| crystal | symmetry | theory | result |
|---|---|---|---|
| Ti₁₂In₃Sn | Pmmm | r2SCAN | average volume per atom 18 A^3/atom |
| Er₂ReC₂ | Pnma | r2SCAN | ε2 at 0.5 eV excluding the intraband (Drude) term 24; ε2 at 0.75 eV excluding the intraband (Drude) term 19; ε2 at 1 eV excluding the intraband (Drude) term 16; ε2 at 1.25 eV excluding the intraband (Drude) term 15; ε2 at 1.5 eV excluding the intraband (Drude) term 19; ε2 at 2 eV excluding the intraband (Drude) term 14 |